DFT results

We ran r2SCAN0 on Pt2B in P6_3/mmc and found that its lattice constant a is 2.904 Å and its lattice constant c is 10.313 Å.